Calculated properties

According to r2SCAN, Sr2Pt3AuSb4 (space group P-4m2) has a L* (CIELAB colour) of 73, a redness (a*) of 2, a b* coordinate in CIELAB colour space of 4 and a CIELAB chroma of 5.
At the r2SCAN level, Ir$_2$Ga$_{13}$ (space group P$\bar{1}$) shows a mean Bader basin volume V$_{Bader}$ of Ir of 22.1 Å³ and a mean Bader basin volume V$_{Bader}$ of Ga of 16.8 Å³.
According to r²SCAN+rVV10, CrGeOS (space group Amm2) has an abs(C$_Q$) for Ge of 68.5 MHz, a position of the highest-frequency peak in the germanium NQR spectrum of 11.4 MHz, a V$_{zz}$(O) of -3.89 ×10²¹ V/m², a (V$_{xx}$ − V$_{yy}$)/V$_{zz}$ at the O site of 0.14, an abs(C$_Q$) for O of 2.41 MHz and a position of the highest-frequency peak in the oxygen NQR spectrum of 0.719 MHz.
At the r2SCAN level, MgRh$_2$In$_2$ (space group Imma) shows an average net Bader charge per Mg atom of 1.57 e, an average net Bader charge per Rh atom of -1.19 e and an average net Bader charge per In atom of 0.41 e.
At the r2SCAN level, GdYb$_3$V$_4$O$_{16}$ (space group C222) shows a total magnetic moment per atom of 0.42 Bohr magnetons per atom.
At the r2SCAN level, Ca3WN3 (space group Cmcm) shows a log-log slope of magnetic moment versus volume of -0.31 and a modulus of hydrostatic compression of 85.4 GPa.
At the r²SCAN+U level, K2UI2Br4 (space group C2/m) shows a hole effective mass at 18° from the a* axis of 7.4 m₀, a hole effective mass at 18° from the c axis of 14 m₀ and a hole effective mass along the b axis of 17 m₀.
At the r2SCAN level, BaEuCd$_4$ (space group P6/mmm) shows a V$_{zz}$(Ba) of -1.77 ×10²¹ V/m², a (V$_{xx}$ − V$_{yy}$)/V$_{zz}$ at the Ba site of 0.34, an abs(C$_Q$) for Ba of 10.1 MHz, a position of the highest-frequency peak in the barium NQR spectrum of 5.14 MHz, a V$_{zz}$(Eu) of 9.26 ×10²¹ V/m² and a (V$_{xx}$ − V$_{yy}$)/V$_{zz}$ at the Eu site of 0.00.
At the r2SCAN level, La$_2$CuGa$_7$ (space group P4mm) shows a L* (CIELAB colour) of 82, a redness (a*) of 0.00, a b* coordinate in CIELAB colour space of 1 and a CIELAB chroma of 1.
At the r2SCAN level, LiCaGaP$_2$ (space group C2/m) shows a splitting of the top two valence bands of 0.11 eV.
At the r²SCAN + SOC level, Pb2Cd3(SeO3)4I2 (space group P2/c) shows a spin splitting of the valence band of 0.00 meV, a valence-band spin-splitting coefficient α of 0.00 eV Å, a magnitude of the conduction-band spin splitting of 0.00 meV and a conduction-band spin-splitting constant α of 0.00 eV Å.
At the r2SCAN level, Ca$_2$YbSbO$_6$ (space group Pc) shows a mean Bader basin volume V$_{Bader}$ of Ca of 11.6 Å³, a mean Bader basin volume V$_{Bader}$ of Yb of 12.7 Å³, a mean Bader basin volume V$_{Bader}$ of Sb of 8.9 Å³ and a mean Bader basin volume V$_{Bader}$ of O of 14.1 Å³.
According to r²SCAN + SOC, KCdScBr$_6$ (space group P$\bar{3}$1c) has a spin splitting of the valence band of 0.00 meV, a valence-band spin-splitting coefficient α of 0.00 eV Å, a magnitude of the conduction-band spin splitting of 0.00 meV and a conduction-band spin-splitting constant α of 0.00 eV Å.
According to r²SCAN+rVV10, KGeSe$_3$ (space group P$\bar{1}$) has a potassium 3p occupation number per atom of 6.0, a barycentre of the filled part of the K 3p band referenced to the valence band edge E$_v$ of -13.40 eV, a germanium 4s occupation number per atom of 1.3, a barycentre of the filled part of the Ge 4s band referenced to the valence band edge E$_v$ of -9.32 eV, a germanium 4p occupation number per atom of 2.3 and a selenium 4p occupation number per atom of 4.5.
At the r2SCAN level, Sc$_6$MoO$_{12}$ (space group R$\bar{3}$) shows an elastic stiffness constant C$_{15}$ of 15.9 GPa.
According to r2SCAN, Eu$_3$GaO$_6$ (space group Cmc2$_1$) has a europium 5d occupation number per atom of 1.1, a barycentre of the filled part of the Eu 5d band referenced to the valence band edge E$_v$ of -2.95 eV, a europium 4f occupation number per atom of 6.2, a barycentre of the filled part of the Eu 4f band referenced to the valence band edge E$_v$ of -1.07 eV, a gallium 4s occupation number per atom of 0.5 and a barycentre of the filled part of the Ga 4s band referenced to the valence band edge E$_v$ of -5.76 eV.